formula; symmetry; theory; calculated Eg [eV]
ordered Ba0.5Ca0.5TeS3; R3; HSE06; 1.98
ordered Na0.625Li0.375NbO3; R3; evGW0; 5.30
yttrium aluminum carbide (YAlC); Cmcm; r²SCAN+rVV10; 0.00
CsGeH3; Cm; G0W0 with spin-orbit coupling; 4.88
CsSbSe2; R-3m; HSE06; 1.14
SrPa2Pt3P3; P-6m2; PBEsol; 0.00
NaMgP; P4/nmm; DD-RSH-CAM; 2.79
SrHgTeS; Cmc21; HSE06; 1.32
ruthenium silicide (RuSi2); Cmce; HSE06; 1.12
ScTi2S4Cl3; P-3; HSE06; 0.67
Cd3Ti4S8Cl6; P-3; r²SCAN+D4; 0.25
CsTl4Bi3 intermetallic; R-3m; r²SCAN; 0.00